{"compound": "gas-phase reaction [Nb(OH)5]2 → 2 Nb(OH)5", "method": "ωB97M(2)//PBE0-D3(BJ)", "remark": "not checked against measurements", "dissociation enthalpy ΔH at 298 K [kJ/mol]": 145.8}
{"compound": "gas-phase reaction [HfF4]2 → 2 HfF4", "method": "r2SCAN-D4//PBE0-D3(BJ)", "remark": "not checked against measurements", "dissociation enthalpy ΔH at 298 K [kJ/mol]": 97.3}
{"compound": "gas-phase reaction [Be(OiPr)2]2 → 2 Be(OiPr)2", "method": "ωB97M(2)//PBE0-D3(BJ)", "remark": "not checked against measurements", "dissociation enthalpy ΔH at 298 K [kJ/mol]": 243.3}
{"compound": "the gas-phase reaction [Cd(OH)2]2 → 2 Cd(OH)2", "method": "PBE0-D3(BJ)", "remark": "not checked against measurements; a structure keeps a stray imaginary mode", "dissociation enthalpy ΔH at 298 K [kJ/mol]": 130.4, "entropy of reaction, ΔS_rxn (T = 298 K, P = 1 bar) [J/(mol K)]": 151}
{"compound": "gas-phase reaction [YH3]2 → 2 YH3", "method": "ωB97M(2)//PBE0-D3(BJ)", "remark": "not checked against measurements", "dissociation enthalpy ΔH at 298 K [kJ/mol]": 282.4}